## monoclinic K₂Pa₂NpSe₆ [C2/m, no. 12]
r2SCAN+rVV10 results
volume per atom: 32 A^3/atom

## orthorhombic MoNi₂Rh [Pmm2, no. 25]
r2SCAN meta-GGA results
volume per atom: 12 A^3/atom

## monoclinic PbTh(AsO₄)₂ [C2/m, no. 12]
r2SCAN meta-GGA results
volume per atom: 16 A^3/atom

## tetragonal Sc₃MgAl₁₂ [P4/mmm, no. 123]
r2SCAN meta-GGA results
volume per atom: 17 A^3/atom

## La2Pd4AuGa3 [P-4m2]
r2SCAN meta-GGA results
volume per atom: 20 A^3/atom

## tetragonal ScMn₁₂ [I4̄m2, no. 119]
r2SCAN meta-GGA results
volume per atom: 15 A^3/atom

## trigonal Eu₄P₂I₃ [P3̄m1, no. 164]
r2SCAN+rVV10 results
volume per atom: 33 A^3/atom

## monoclinic Li₂CrVO₄ [C2/m, no. 12]
r2SCAN+U results
volume per atom: 9 A^3/atom